DFT results

Si2SeS3 (#8)
functional: DFT-LDA
remark: doubtful: it includes the strain energy of another functional's geometry
energy of mixing from SiSe2 and SiS2 in the C2/c structure: 4.155 meV/atom